Relaxed structures from a DFT study of Mg on Ga's site near the interface of amorphous HfO2 on amorphous InGa3Zn2O8

They can include metastable forms and reference structures, such as a clean host or a free molecule. Learned potentials proposed many of the starting structures, and made any amorphous part.

A periodic cell (Ga59Hf80In20MgO320Zn40, net moment 1 μB), relaxed in HSE06:
520
Lattice="11 11 0 -11 11 0 0 0 25.96" pbc="T T T"
O -4.765 8.413 0.029
Ga 0.88 15.734 0.14
Ga 0.867 4.891 0.158
O 0.653 1.356 0.397
O 0.797 12.267 0.381
Ga -9.216 9.326 0.546
Mg 1.745 9.446 0.535
O 4.501 5.745 0.714
O -6.736 10.978 0.658
O 4.37 11.014 0.663
O 4.504 16.733 0.718
O 0.47 19.053 0.842
O -0.71 5.882 0.901
O -7.577 8.44 0.888
O 3.474 8.458 0.896
O -0.718 16.759 0.896
O 0.205 8.27 1.011
Zn -6.221 12.878 0.983
Zn 4.796 12.903 1.034
In -1.224 2.468 1.124
In -1.368 13.487 1.109
O -3.221 9.92 1.284
O 7.754 9.946 1.273
O 1.811 5.57 1.634
O 1.827 16.444 1.625
O -3.832 5.842 1.718
Zn 7.074 7.952 1.749
Zn -3.69 11.789 1.714
Zn 7.329 11.832 1.697
O -3.825 16.838 1.683
Zn -3.955 7.965 1.796
In -1.195 20.785 1.811
In -1.194 9.755 1.925
O -9.954 10.352 1.935
Ga -6.523 9.753 2.078
Ga 4.504 9.755 2.054
O 0.994 10.452 2.076
Ga -9.586 12.284 2.141
O -4.778 13.605 2.134
Zn -5.304 15.571 2.065
Zn 5.702 15.575 2.067
O -7.84 13.029 2.181
O 3.168 13.027 2.231
O 6.235 13.635 2.163
Ga 0.516 17.712 2.225
Ga 0.483 6.822 2.257
Ga 1.428 12.277 2.283
O -1.99 18.739 2.341
O 0.608 3.032 2.399
In 3.471 6.783 2.411
O 0.536 13.959 2.351
In 3.462 17.742 2.417
O -2.089 7.726 2.459
O -1.674 11.878 2.471
O 9.363 11.856 2.469
Ga -2.127 16.628 2.542
O -2.068 3.762 2.57
Ga -2.127 5.662 2.586
O -2.128 14.741 2.583
Zn 2.605 3.857 2.684
Zn 2.642 14.845 2.685
O -5.812 8.059 2.862
O 5.239 8.074 2.858
O -5.222 11.019 2.961
O 5.817 11.048 2.969
O 1.746 7.869 3.11
O 1.723 18.806 3.109
O 4.213 4.921 3.348
O 4.227 15.919 3.372
O -0.398 5.811 3.533
O -7.666 10.15 3.469
O 3.393 10.185 3.472
O -0.404 16.758 3.514
Zn -3.48 13.842 3.634
Zn 7.569 13.905 3.621
Ga -9.496 9.617 3.712
Ga 1.592 9.656 3.718
Zn -6.967 11.998 3.696
Zn 4.121 12.013 3.732
Ga 0.145 4.083 3.879
Ga 0.138 15.028 3.856
O -0.706 20.618 3.952
O -0.855 9.659 4.066
O -9.829 11.737 4.069
O 1.17 11.797 4.186
O -2.807 17.045 4.312
O -2.788 6.003 4.382
Ga -4.287 10.633 4.477
Ga 6.76 10.64 4.467
In -0.934 11.781 4.529
In 10.09 11.779 4.492
O 1.88 15.242 4.525
In -1.966 18.958 4.489
O 1.886 4.287 4.553
In -2.044 7.96 4.574
Ga -5.627 7.845 4.722
Ga 5.431 7.873 4.706
O -3.991 8.868 4.735
O 7.091 8.876 4.698
O 3.472 6.91 4.876
O -3.014 11.96 4.944
O 3.448 17.884 4.898
O -0.743 2.955 5.031
O 8.04 11.94 4.953
O -0.776 13.959 5.035
Ga 3.449 5.068 5.141
O 6.622 14.54 5.123
O -4.42 14.572 5.096
Ga 3.436 16.036 5.154
O -7.326 12.946 5.273
O 3.706 12.968 5.291
Ga -3.803 5.172 5.603
O 1.592 9.28 5.559
Ga -3.793 16.191 5.557
O 1.584 20.264 5.565
O -5.128 6.416 5.73
O 5.892 6.439 5.718
O -5.17 11.232 5.974
O 5.868 11.234 5.965
In -9.109 12.248 6.012
Ga 2.75 8.021 6.125
In 1.923 12.298 6.061
Ga 2.73 19.006 6.142
Zn -5.958 13.911 6.169
Zn 5.075 13.909 6.191
O 4.561 8.694 6.334
O -6.467 8.676 6.354
O -1.287 18.9 6.448
O -1.29 7.904 6.498
O -0.2 0.316 6.552
O -0.213 11.338 6.597
Zn -0.005 9.339 6.67
Zn 0 20.313 6.684
Ga -0.56 3.392 6.799
O 4.051 4.536 6.824
Ga -3.595 12.095 6.761
Ga 7.447 12.097 6.761
Ga -0.575 14.409 6.799
O 4.045 15.52 6.835
Ga -6.289 10.365 7.113
Ga 4.736 10.379 7.1
O 1.04 2.629 7.319
O -0.471 5.135 7.295
O -3.072 5.182 7.319
O 1.042 13.682 7.328
O -3.068 16.186 7.276
O -0.475 16.155 7.282
Zn -5.361 7.234 7.42
Zn 5.649 7.239 7.412
O -8.003 10.99 7.378
O 3.021 11.002 7.387
O -1.915 2.319 7.575
Ga -1.882 6.599 7.64
O -4.703 13.323 7.574
O -1.929 13.342 7.579
O 6.321 13.307 7.587
Ga -1.889 17.612 7.615
O 2.045 7.418 7.705
O 2.018 18.422 7.723
O -2.729 10.772 7.794
O 8.3 10.757 7.79
O -3.62 7.643 8.237
O 7.394 7.646 8.231
Ga 9.909 11.638 8.194
Ga -1.125 11.663 8.203
Zn 0.922 5.89 8.267
Zn 0.906 16.884 8.29
O -5.247 10.387 8.607
O 5.771 10.391 8.599
In -3.315 3.591 8.697
O 0.418 9.781 8.664
In -3.33 14.609 8.68
O 0.391 20.805 8.662
Ga 4.198 4.673 8.761
Ga 4.2 15.663 8.773
O -6.472 6.647 8.893
O 4.538 6.662 8.888
Ga -3.57 9.411 8.853
Ga 7.438 9.413 8.851
Ga -8.816 10.333 8.899
Ga 2.193 10.338 8.901
Zn 1.773 2.651 9.021
Zn 1.758 13.667 9.038
O -0.804 6.881 9.224
Zn -5.543 12.542 9.185
Zn 5.475 12.517 9.186
O -7.237 13.879 9.15
O 3.758 13.872 9.155
O -0.816 17.892 9.214
Ga 2.844 7.391 9.444
Ga 2.837 18.383 9.452
O 2.369 5.46 9.59
O -7.559 9.172 9.579
O 3.448 9.178 9.586
O -5.001 15.639 9.558
O 6.001 15.629 9.565
O 2.353 16.458 9.604
Ga -0.278 8.681 10.008
O -9.053 11.773 9.971
O 1.942 11.782 9.969
O -1.11 11.99 10.034
O 9.904 11.989 10.027
Ga -0.289 19.684 10.011
O -2.057 9.313 10.117
O 8.938 9.32 10.126
O 7.174 13.047 10.106
O -3.837 13.062 10.098
In -4.681 6.636 10.183
In 6.313 6.641 10.188
O -2.147 15.16 10.447
O -2.134 4.15 10.458
O -4.581 8.833 10.479
O 6.416 8.832 10.479
O 1.337 7.818 10.604
O 1.326 18.827 10.602
Ga -1.448 5.86 10.691
Ga -6.145 9.885 10.663
Ga 4.854 9.877 10.68
Ga -1.457 16.865 10.683
O 1.131 3.145 10.765
O -6.184 11.705 10.772
O 4.822 11.696 10.773
O 1.105 14.15 10.773
Ga -2.704 11.944 11.014
Ga 8.315 11.931 11.013
Zn -10.521 11.441 11.132
Zn 0.474 11.448 11.134
O -2.861 6.851 11.168
In -7.695 13 11.206
In 3.315 12.994 11.199
O -2.866 17.856 11.171
Ga 1.846 4.812 11.395
Ga 1.833 15.807 11.411
Zn -3.755 14.484 11.573
Zn 7.255 14.469 11.578
O 3.531 4.019 11.698
O -0.021 5.317 11.693
Ga -3.051 8.809 11.668
Ga 7.944 8.805 11.675
O 3.522 15.014 11.699
O -0.037 16.328 11.7
O 0.09 9.598 11.845
O 0.084 20.598 11.849
O -5.909 6.665 11.863
O 5.091 6.665 11.874
In -0.705 3.141 12.04
In -0.718 14.145 12.048
O -3.31 10.69 12.204
O 7.694 10.684 12.205
O -6.487 9.366 12.374
O 4.519 9.368 12.393
Ga 4.728 5.051 12.534
Ga 1.136 8.033 12.49
O -2.631 13.104 12.503
O 8.381 13.092 12.504
Ga 4.725 16.051 12.521
Ga 1.132 19.037 12.492
O 0.003 1.286 12.821
O 2.109 6.316 12.82
O 0.004 12.294 12.828
O 2.102 17.323 12.818
O -8.17 11.957 12.931
O 2.829 11.954 12.923
O -4.776 15.111 12.992
O 6.215 15.1 12.974
Zn -5.307 8.057 13.175
Zn 5.695 8.053 13.19
O 1.278 14.728 13.349
O 1.276 3.712 13.35
O -0.406 7.401 13.401
O -3.401 8.247 13.355
O 7.599 8.247 13.366
O -0.407 18.413 13.416
Zn -0.608 10.412 13.462
Zn 10.391 10.412 13.467
Zn -7.542 10.221 13.619
Zn 3.449 10.223 13.629
O -1.291 4.2 13.807
O -1.291 15.199 13.821
Hf 0.258 5.518 13.87
Hf 0.249 16.526 13.876
Hf 1.573 1.936 14.11
O 2.111 8.612 14.053
Hf -3.577 11.803 14.09
Hf 7.427 11.794 14.084
Hf 1.59 12.951 14.104
O 2.108 19.617 14.051
O 4.297 5.239 14.378
O 4.3 16.244 14.366
Zn -2.081 7.458 14.513
Zn -2.073 18.482 14.531
Hf 3.183 6.925 14.707
O -2.072 10.68 14.723
O 8.932 10.673 14.729
O -5.26 13.027 14.728
O 5.747 13.01 14.713
Hf 3.181 17.927 14.702
O -6.078 7.941 14.956
O 4.93 7.928 14.972
Hf 5.727 15.003 15.039
O -10.469 10.783 15.064
O 0.529 10.763 15.055
Hf -5.271 15.015 15.061
O -4.876 10.618 15.265
O 6.136 10.602 15.265
O -2.507 13.13 15.335
O 8.489 13.125 15.329
O 1.667 5.681 15.363
O 1.661 16.69 15.362
O -7.702 10.581 15.518
O 3.293 10.584 15.529
O -7.958 13.444 15.506
O 3.064 13.451 15.496
O -3.675 5.041 15.581
O -0.918 5.94 15.611
O -3.679 16.048 15.614
O -0.92 16.942 15.623
O 0.419 2.177 15.772
Hf -1.866 4.082 15.801
O 0.454 13.154 15.777
Hf -1.87 15.089 15.813
O -3.048 7.882 16.141
Hf -1.04 11.838 16.097
Hf 9.947 11.84 16.106
Hf -6.4 11.979 16.112
Hf 4.627 11.963 16.116
Hf 1.579 9.449 16.157
Hf -9.421 9.45 16.152
O -3.026 18.885 16.164
Hf 6.178 8.846 16.423
Hf -4.836 8.854 16.416
O 2.719 7.674 16.598
O 2.716 18.681 16.594
O 0.004 8.096 16.706
O 0.001 19.105 16.722
O 5.419 14.945 17.025
O -0.037 15.094 17.049
O -0.037 4.115 17.053
Hf 0.685 6.192 17.074
O -5.596 14.952 17.053
Hf 0.679 17.19 17.08
Hf 1.83 2.98 17.158
Hf 1.853 13.974 17.156
O -5.514 7.187 17.542
O -0.887 10.372 17.485
O 10.094 10.381 17.512
O 5.499 7.176 17.563
O -5.064 12.205 17.614
O 5.985 12.201 17.603
O -2.549 4.281 17.712
Hf -1.865 8.487 17.72
O -2.553 15.26 17.732
Hf -4.144 5.627 17.787
Hf -4.149 16.598 17.828
Hf -1.859 19.479 17.76
O -1.467 1.846 17.874
O -6.058 9.708 17.915
O -3.513 9.69 17.882
O 4.939 9.712 17.884
O 7.49 9.67 17.909
O -8.839 10.093 17.887
O 2.139 10.068 17.912
O -1.452 12.816 17.875
O -7.514 12.865 17.893
O 3.526 12.851 17.876
O 2.177 4.819 18.014
O 2.182 15.823 17.996
Hf -7.32 8.078 18.432
Hf 3.707 8.068 18.431
O 1.037 1.77 18.57
O 1.092 12.766 18.576
O -2.746 6.847 18.665
O -2.761 17.826 18.703
Hf -5.739 13.827 18.814
Hf 5.313 13.833 18.785
Hf -0.936 3.662 18.898
O -0.23 5.767 18.915
Hf -0.934 14.628 18.899
O -0.247 16.744 18.907
O 1.681 7.505 18.987
O 1.656 18.501 18.985
Hf -4.613 10.924 19.193
Hf 6.437 10.929 19.209
Hf -0.94 11.39 19.246
Hf 10.092 11.445 19.242
Hf -8.338 11.489 19.324
Hf 2.709 11.482 19.304
O 6.088 15.77 19.399
O -0.855 8.445 19.523
O -4.89 15.722 19.457
O -0.868 19.395 19.563
O 3.85 6.43 19.667
O 3.839 17.451 19.656
O -4.101 13.079 19.8
O 6.942 13.1 19.801
Hf 1.787 5.618 19.925
Hf 1.792 16.611 19.907
O -6.389 11.932 19.989
O 4.671 11.925 19.963
O -7.752 9.411 20.092
O 3.308 9.417 20.078
O -2.658 10.785 20.097
O 8.392 10.8 20.115
O -10.225 10.764 20.164
O 0.766 10.789 20.203
O 0.734 3.901 20.33
O -2.126 4.545 20.263
O 0.752 14.88 20.295
O -2.116 15.499 20.3
Hf -1.535 6.521 20.441
O -1.106 13.053 20.424
O -6.821 14.445 20.444
O 4.207 14.438 20.397
O -1.142 2.098 20.462
Hf 0.978 8.764 20.476
Hf -1.531 17.472 20.458
Hf 0.955 19.753 20.52
O -4.897 9.737 20.904
O 6.171 9.72 20.893
O -8.658 12.601 21.139
O 2.433 12.553 21.118
Hf 4.726 5.328 21.203
Hf 4.767 16.322 21.15
O 0.42 6.817 21.273
O -2.984 7.67 21.293
Hf -3.449 14.281 21.268
Hf 7.653 14.256 21.284
O 0.411 17.749 21.27
Hf 0.618 13.232 21.446
O -2.902 18.66 21.366
Hf 0.547 2.3 21.551
O 2.672 16.567 21.724
O 2.66 5.623 21.753
Hf -2.972 9.615 21.776
Hf 8.13 9.614 21.794
Hf -6.651 9.03 21.867
Hf 4.394 9.067 21.866
O -0.795 9.365 21.937
O -0.682 20.441 21.939
O -4.331 4.91 21.951
O -5.721 7.17 22.008
O 5.271 7.191 22.041
Hf -6.812 13.007 22.006
Hf 4.29 13.015 21.952
O -4.38 15.927 22.003
O 2.29 8.478 22.11
O 2.282 19.397 22.137
O -1.851 5.748 22.471
O -6.788 10.953 22.526
O 4.344 10.975 22.514
O -4.806 13.16 22.507
O 6.286 13.156 22.512
O -1.873 16.67 22.572
O -2.251 2.828 22.938
Hf -3.765 6.67 22.939
O -2.336 13.766 22.888
O -6.783 14.971 22.906
O 4.311 15 22.855
Hf -3.776 17.687 22.985
O 0.494 3.489 23.136
Hf 1.662 6.827 23.076
O 0.392 11.897 23.143
O 0.549 14.378 23.078
Hf 1.637 17.715 23.061
O 0.426 0.941 23.251
O 7.1 8.755 23.427
O -2.417 10.791 23.408
O -3.874 8.707 23.457
O 8.717 10.705 23.482
Hf -0.434 10.158 23.663
Hf -1.255 15.225 23.796
Hf -0.278 21.115 23.75
Hf -1.312 4.41 23.855
O 3.323 12.789 23.907
O -6.756 8.91 24.012
O -7.841 12.701 24.038
O 0.357 19.139 23.971
O 0.546 8.358 24.143
O 4.16 8.989 24.055
O 3.119 6.373 24.39
Hf -3.907 13.199 24.395
Hf 7.152 13.246 24.422
O 3.102 17.315 24.397
O 0.314 5.854 24.465
O -5.194 5.969 24.466
O 5.796 5.966 24.481
O 0.3 16.696 24.489
Hf -7.089 10.848 24.558
Hf 4.059 10.945 24.558
Hf 1.409 13.013 24.573
Hf 1.269 2.199 24.677
O -2.515 6.677 24.725
O -4.942 11.326 24.695
O 6.161 11.328 24.698
Hf 4.156 15.446 24.744
Hf 4.152 4.505 24.788
O -2.619 17.805 24.79
O -9.112 10.262 24.945
O -2.968 4.011 24.994
O -2.875 14.931 25.041
Hf -3.528 9.921 25.117
Hf 7.543 9.901 25.11
O 1.949 10.821 25.051
Hf -6.382 7.432 25.339
O -1.486 9.4 25.328
Hf -0.784 7.412 25.395
Hf 4.603 7.492 25.371
O -5.556 14.026 25.398
O 5.449 14.006 25.414
O 2.356 14.739 25.424
Hf -0.801 18.294 25.376
O -0.319 3.529 25.53
O 2.329 3.85 25.463
O -0.248 14.291 25.514
O -1.349 20.403 25.487
Zn -3.75 5.552 25.809
Zn -3.74 16.483 25.773
O -2.804 12.309 25.892
O 8.253 12.39 25.919
O 6.26 8.426 25.952
